We ran r2SCAN on ZrTa2B4(112) (space group Immm) and found that its work function is 4.19 eV.